monoclinic Sr3CaCl4Br4 [Cm, No. 8]
functional: DFT-r2SCAN
density: 3.332 g/cm³
mean distance to the nearest neighbour: 2.914 Å
lattice constant a: 11.60 Å
lattice constant b: 9.154 Å
lattice constant c: 8.006 Å
β of the conventional cell: 116.3 °

tetragonal AuZn2AlTe4 [I-42m, No. 121]
functional: DFT (LDA)
hole mass (harmonic mean over directions): 0.151 m_e

orthorhombic Al2Ge2Se3S [Fmm2, No. 42]
functional: DFT (LDA)
density of states within about 0.4 eV of the Fermi level: 0.222 states/eV per atom

cubic MgHg3Te4 [P-43m, No. 215]
functional: DFT-PBEsol
remark: without LO-TO splitting
highest zone-center phonon frequency: 241 cm⁻¹